First-principles data

At the GGA-PBE level, Ru₃W₂ (R3̄m) shows a ΔH_f of 0.2 eV per atom.

According to GGA-PBEsol, ordered In₀.₅Al₀.₅Sb (R3m) has a ΔH_f of -0.1 eV per atom.

According to DFT-LDA, Ni6GaSi2 (P-62m) (remark: doubtful: it includes the strain energy of another functional's geometry) has a ΔH_f of -0.5 eV per atom.

At the revPBE level, ZnNaP (P4/nmm) (remark: doubtful: it includes the strain energy of another functional's geometry) shows a ΔH_f of -0.4 eV per atom.

According to GGA-PBEsol, PbBiO3 (Pm-3m) has a ΔH_f of -1.0 eV per atom.

According to PBE+D3(BJ), AsNbS₄ (I4̄) has a ΔH_f of -0.4 eV per atom.

At the PBE+D3(BJ) level, PtSn₂Se₆ (P3̄m1) shows a ΔH_f of -0.4 eV per atom.

According to PBE+rVV10L, Cu₆CTe (P6̄m2) (remark: doubtful: it includes the strain energy of another functional's geometry) has a ΔH_f of 0.6 eV per atom.

According to MACE-MPA-0 (machine-learned potential), HfNbC2 (Imma) has a ΔH_f of -0.8 eV per atom.

At the r²SCAN level, ordered Sn₀.₂₅Si₀.₇₅O₂ (Fmm2) shows a ΔH_f of -2.6 eV per atom.

At the GGA-PBEsol level, GaIn₄PAs₄ (I4mm) shows a ΔH_f of 0.0 eV per atom.

According to GGA-PBEsol, ScWC2 (P63/mmc) has a ΔH_f of -0.5 eV per atom.

According to r2SCAN+rVV10, SnHgSe₂ (R3̄m) (remark: doubtful: it includes the strain energy of another functional's geometry) has a ΔH_f of -0.3 eV per atom.

According to PET-OMAD-S (machine-learned potential), TaZrC₂ (Pmm2) has a ΔH_f of -0.2 eV per atom.

At the SevenNet-0 (machine-learned potential) level, Cr3GaP (Pm-3m) shows a ΔH_f of 0.2 eV per atom.

At the PET-MAD-S 1.6 (machine-learned potential) level, ZrSn₂S₅Se (P3m1) (remark: doubtful: it includes the strain energy of another functional's geometry) shows a ΔH_f of -0.9 eV per atom.

At the GGA-PBE level, WP (P63mc) shows a ΔH_f of 0.1 eV per atom.

According to GGA-PBEsol, GaNaTe₂ (I4/mcm) has a ΔH_f of -0.6 eV per atom.

At the optB88-vdW level, Sn2S3Se (P3m1) (remark: doubtful: it includes the strain energy of another functional's geometry) shows a ΔH_f of -0.4 eV per atom.

According to GGA-PBEsol, LaScO3 (P3m1) has a ΔH_f of -3.4 eV per atom.

At the PET-MAD-S 1.6 (machine-learned potential) level, SnIn₆Au₂ (P3̄m1) (P3m1-ordered, unlike-pair fraction 33%) shows a ΔH_f of -0.2 eV per atom.

At the rVV10 level, GeBi2Sb2S7 (P3m1) shows a ΔH_f of -0.4 eV per atom.

According to MACE-MPA-0+D3(BJ) (machine-learned potential), SnBi₂PbO₆ (R3) has a ΔH_f of -1.5 eV per atom.

According to r²SCAN, NbNaS₃ (R3c) has a ΔH_f of -1.1 eV per atom.

According to PBE+U, NiMnRb₂F₈ (P2₁/c) has a ΔH_f of -2.7 eV per atom.

At the GGA-PBE level, NiPtSi (F4̄3m) (remark: doubtful: it includes the strain energy of another functional's geometry) shows a ΔH_f of -0.6 eV per atom.

At the GGA-PBEsol level, Fe₄Ba₂P₃Br₃ (Amm2) shows a ΔH_f of -0.7 eV per atom.

According to GGA-PBE, SnZn3O4 (P3m1) has a ΔH_f of -1.2 eV per atom.

According to MACE-MPA-0 (machine-learned potential), ordered ZnS₀.₆Se₀.₄ (R3m) has a ΔH_f of -0.8 eV per atom.

According to DFT-LDA, Pb₃Sn₃C₄Ge₂ (P3m1) (remark: doubtful: it includes the strain energy of another functional's geometry) has a ΔH_f of 1.0 eV per atom.

At the SevenNet-0+D3(BJ) (machine-learned potential) level, HfZn₂O₄ (Fd3̄m) shows a ΔH_f of -2.2 eV per atom.

According to PET-MAD-S 1.6 (machine-learned potential), BiCuNF (P3m1) (remark: doubtful: it includes the strain energy of another functional's geometry) has a ΔH_f of -0.2 eV per atom.